First-principles data

We ran r²SCAN+rVV10 on Pb3HfSn2O9 (P-3) and found that its formation energy is -2.01 eV/atom.

We ran r2SCAN on Ba₃Sr₂Co₂N₄ (No. 14) and found that its largest atomic moment is 1.59 μB, its magnetisation is 0.18 T and its lead of parallel spins over the best other order is 2 meV per magnetic atom.

We ran r²SCAN+D4 on ZrNb₂ (No. 164) and found that its shear modulus is 22 GPa and its Young's modulus is 63 GPa.

When Li₃InP₂ (No. 64) is calculated with HSE06, the formation energy is -0.67 eV/atom.

We ran r2SCAN on TlInS2 (R-3m) and found that its density is 6.56 g/cm³, its energy above competing phases is -18 meV/atom and its cohesive energy is 3.30 eV/atom.

When BaHfSe₃ (No. 194) (gap: HSE06, wavelength: 248, period: 100, width: 30, height: 150) is calculated with Meep, on r²SCAN+U with the gap of HSE06, the wire-grid extinction ratio at 248 nm is 33.8 dB and the wire-grid transmittance at 248 nm is 44 %.

We ran r²SCAN+D4 on AuSe (No. 14) and found that its energy above competing phases is 26 meV/atom and its states at Fermi level is 0.11 per eV per atom.

When LaAc₃Al₄O₁₂ (No. 229) (temperature: 300, grain: 20) is calculated with HSE06, the lattice thermal conductivity in its best direction at 300 K by the Boltzmann equation in HSE06 is 11.00 W/(m K), the mean lattice thermal conductivity with one isotope of each element at 300 K by the Boltzmann equation in HSE06 is 11.03 W/(m K), the share of the heat-carrying phonons' scattering that is by four-phonon collisions at 300 K by the Boltzmann equation in HSE06 is 7.0 %, the free path beyond which half of the heat is carried at 300 K by the Boltzmann equation in HSE06 is 7.1 nm, the lattice thermal conductivity along a at 300 K by the Boltzmann equation in HSE06 is 11.00 W/(m K) and the lattice thermal conductivity along b at 300 K by the Boltzmann equation in HSE06 is 11.00 W/(m K).

When SnGeSiO₆ (No. 149) is calculated with r2SCAN, the density is 6.06 g/cm³, the energy above competing phases is 63 meV/atom and the cohesive energy is 5.38 eV/atom.

We ran r²SCAN+rVV10 on Si₂TeS₃ (No. 4) and found that its lattice thermal conductivity in its best direction at 300 K by the Boltzmann equation in r2SCAN is 3.45 W/(m K).

We ran r2SCAN on CoAlO2 (R-3m) (remark: the magnetic order is undecided) and found that its largest atomic moment is 1.94 μB, its magnetisation is 0.59 T and its size of the spin polarisation at Fermi level is 100 %.

We ran Boltzmann equation in PET-MAD, on a structure that the potential relaxed and DFT didn't, with Al's mass set to 69.7 on KAlSi₇P₂ (No. 11) (temperature: 300, mass of: Al, mass: 69.7) and found that its share of the lattice thermal conductivity that is tunnelling between modes at 300 K by the Boltzmann equation in a learned potential, with one element's mass changed is 2.18 %, its share of the heat-carrying phonons' scattering that is by four-phonon collisions at 300 K by the Boltzmann equation in a learned potential, with one element's mass changed is 9.3 %, its free path beyond which half of the heat is carried at 300 K by the Boltzmann equation in a learned potential, with one element's mass changed is 37.1 nm, its lattice thermal conductivity along a at 300 K by the Boltzmann equation in a learned potential, with one element's mass changed is 12.24 W/(m K), its lattice thermal conductivity along b at 300 K by the Boltzmann equation in a learned potential, with one element's mass changed is 16.74 W/(m K) and its lattice thermal conductivity along c at 300 K by the Boltzmann equation in a learned potential, with one element's mass changed is 4.50 W/(m K).